Calculated properties

Compound; Symmetry; System; Functional; Phonon frequency at which cumulative κ_lat reaches 50% of the total [1/cm]; Phonon frequency at which cumulative κ_lat reaches 90% of the total [1/cm]
Ba2MnTiO6; R-3m; temp. 300 K; r2SCAN+U; 63; 255
CuIn4AlSe8; P-42m; temp. 300 K; r2SCAN+rVV10; 28; 61
Heusler Co2MnGa; Fm-3m; at 300 K; r²SCAN; 165; 233
Fe2GeO4; I41/a; temp. 600 K; r2SCAN+U; 87; 214
Sr2TbCu2GaO7; Ima2; temp. 600 K; r²SCAN; 66; 461
Ba2LuInSe5; Cmc21; temp. 300 K; r2SCAN+rVV10; 34; 89
Y2Cu2O5; C2/m; at 300 K; r²SCAN; 71; 320
ZnSiP; C2/m; at 600 K; r²SCAN; 123; 266